PdSe (space group P63/mmc) was studied in GGA-PBEsol, where its resistivity–mean free path product in the basal plane equals 16.50 10⁻¹⁶ Ω m² and its ρλ product along [001] equals 8.130 10⁻¹⁶ Ω m².
Within GGA-PBEsol, D022 NbAl3 (space group I4/mmm) is found to have a resistivity–mean free path product in the basal plane of 78.96 10⁻¹⁶ Ω m², a ρλ product along [001] of 65.62 10⁻¹⁶ Ω m², a Voigt-Reuss-Hill Poisson ratio ν_VRH of 0.176, a polycrystalline longitudinal sound velocity of 7.800 km s⁻¹, a transverse wave speed c_T in a polycrystalline solid of 4.889 km s⁻¹ and a Debye temperature from elastic wave velocities of 640.7 K.